Calculated properties

According to BLYP, RbKNaSb (P63mc) has a frequency of the lowest Γ-point optical mode (negative values denote imaginary frequencies) of 33.57 cm^-1.